Computed values

CuAu2In2 (space group P-3m1); LDA; density of states within about 0.2 eV of the Fermi level 0.232 states/eV per atom
KBi2NbS6 (space group C2/m); LC-ωPBE; calculated smallest direct gap 6.152 eV
CuCo2Ti3 (space group P4/mmm); LDA; density of states within about 0.2 eV of the Fermi level 1.217 states/eV per atom
ScNd2NO3 (space group I4mm); PBEsol; magnetic moment 0.9 μB per atom
Ga4AlMn3Co8 (space group Pm-3m); HSE06; magnetic moment 1.2 μB per atom
PtZn2Ga (space group P63/mmc); PET-OMat-S (machine-learned potential); formation energy -0.4 eV per atom
Cu5Sn (space group R32), +1.5% shear strain between [1-100] and [0001]; r2SCAN; mean distance to the nearest neighbour 2.598 Å; shortest distance from Cu to its first shell of neighbours 2.570 Å; longest distance from Cu to its first shell of neighbours 2.702 Å
PtRh2Zr3 (space group P4/mmm); PET-OMAD-S (machine-learned potential); volume 18 Å³ per atom